First-principles data

InS6Sb2Sc [R3m], biaxially strained by -1.5% in the (0001) plane by HSE06 -> calculated min. direct gap 1.268 eV
NbTiN2 [Pmc21] by r2SCAN -> room-temperature resistivity 55 μΩ cm